Simulation summary

CaF2-type PtGa2 was studied in r2SCAN + SOC (remark: not checked against measurements), where its Drude plasma frequency squared, (ħω_p,D)² equals 65.2 eV².

Pd in an interstitial position (Pd_i) in α-quartz silicon(IV) oxide (P3221, No. 154) was studied in HSE06 hybrid DFT (remark: a lower state may be missing; less sure for a partly filled d or f shell; a charge may not be stable; the host's gap may be too narrow; this method missed its lab check), where its (0/−) charge transition level above the VBM equals 6.83 eV, its (0/−) charge transition level below the CBM equals 0.99 eV, its (−/2−) charge transition level above the VBM equals 6.99 eV and its (−/2−) charge transition level below the CBM equals 0.83 eV.

gaseous AsH2(OiPr) (name: isopropoxyarsine) was studied in CCSD(T)//ωB97X-D3(BJ) (remark: not checked against measurements; the ion is at best metastable), where its IE_ad equals 8.94 eV, its adiabatic electron affinity EA_ad equals -0.33 eV and its anion VDE equals 0.94 eV.

Within HSE06 hybrid DFT, the H-C pair (H_i–C_O) in monoclinic zirconium(IV) oxide (P21/c, No. 14) (charge 0, spin 1/2, on the O site with 3 Zr at a mean 2.09 Å, about C1 symmetry, nucleus: Zr with 6 O at 2.04 to 2.29 Å and 1 C at 2.33 Å, 2.33 Å from the atom with the most spin) (remark: this charge is never the stable one) is found to have a f-orbital spin population in the atom's PAW sphere of 0.001 electrons.

substitutional As at the Co site 2.1 Å below the Al/Co-terminated CoAl(110) surface was studied in rev-vdW-DF2 (remark: this method missed its lab check on pure metals; metastable, as a structure with a displaced host atom lies over 1 eV lower), where its substitution energy of As for Co (As referenced to gas-phase AsH3 minus 3/2 H2, Co to ferromagnetic bulk Co) equals 1.06 eV and its E_segr from a like site at 4.1 Å depth to this site (negative if exothermic) equals -1.16 eV.

Mg on Al's site next to a vacancy of Al in alpha-Al2O3 (R-3c) (charge -1, spin 1/2, about C1 symmetry, nucleus: Al with 6 O at 1.85 to 1.96 Å, 3.98 Å from the atom with the most spin) was studied in r2SCAN on HSE06 geometries (remark: the ground state is unsure), where its ²⁷Al quadrupolar coupling constant equals 2.56 MHz and its spin density integrated over the atom's Voronoi cell equals 0.006 electrons.

A Cu atom occupying a Si lattice site (Cu_Si) in zinc blende SiGe (an ordered alloy, charge -2, spin 1/2, about Cs symmetry, nucleus: Si with 4 Ge at 2.41 Å, 5.88 Å from the atom with the most spin, mean of 2 alike) was studied in HSE06 hybrid DFT (remark: the isotropic part lacks core polarization), where its smallest-magnitude principal value of the ²⁹Si hyperfine tensor equals -23.6 MHz, its middle principal silicon-29 HFC value by magnitude equals -24.6 MHz and its largest-magnitude principal value of the ²⁹Si hyperfine tensor equals -37.8 MHz.

Within GGA-PBEsol, Hf2Pd2In (P4/mbm) (remark: not checked against measurements; the lattice has imaginary phonons at 295 K in one or more functionals) is found to have a spin-summed Fermi surface area of 19.0 Å⁻², a ⟨vF⟩ of 4.89 ×10⁵ m/s and a Fermi-level DOS per atom of 0.517 states/(eV atom).

The etch step (*Ge)2GeCl2 + HCl(g) → (*Ge)GeCl3 + *GeH (HCl breaking the Ge-Ge back bond; once the site has reacted with 1 Cl2) on Ge(100)-(2×1), with one Cl on each dimer atom (1.28 nm² cell) was studied in transition-state theory on RPBE//r2SCAN+rVV10 (remark: r2SCAN+rVV10 missed its lab check on barriers; a lower path may exist; includes the strain of a crowded layer), where its lg(r/s⁻¹) per free surface site at 25 °C, starting from the gas at a pressure of 1 Torr equals -17.0, its lg(r/s⁻¹) per free surface site at 250 °C, starting from the gas at a pressure of 1 Torr equals -8.2 and its lg(r/s⁻¹) per free surface site at 600 °C, starting from the gas at a pressure of 1 Torr equals -3.5.

Within PBE0-D3(BJ), gaseous [V(OMe)4]2 (remark: a ground state's spin is unsure) is found to have a permanent electric dipole moment of 0.01 D, an E_HOMO of -6.54 eV, a theoretical HOMO/LUMO gap, ΔEH-L of 4.56 eV, a vibrational zero-point energy of 890.2 kJ mol⁻¹, a standard-state entropy at 298 K of 773 J/(mol K) and a harmonic ν̃ of the most intense IR band of 1134 cm^-1.

Within LAK on r2SCAN geometries, an O atom (bonded to 2 In and 1 Zn; 2.97 Å from the defect) at an O vacancy (charge +2; the missing O was bonded to 2 In and 2 Zn; nearest metals In at 2.2 Å, In at 2.4 Å, Zn at 2.7 Å, Zn at 2.9 Å and Zn at 3.1 Å) in a-InGaZnO4 (cooling rate 270 K/ps) (remark: such values missed their lab check; a learned potential made the glass) is found to have a NQCC C_Q for ¹⁷O of 3.93 MHz.

Within GGA-PBEsol, wurtzite-structure AlN with 16.7% of its cation sites occupied by Y ((0001) layer under equibiaxial strain of -1%, one Al40Y8N48 special quasi-random cell, domain-wall-free polarity inversion through the h-BN-like layered structure) (remark: the same calculation in r2SCAN+rVV10 missed its lab check; real films switch at far lower fields) is found to have an intrinsic Ec from the steepest slope of the path (forward) of 34.7 MV/cm and an ideal coercive field from the steepest point of the switching energy profile, backward of 34.2 MV/cm.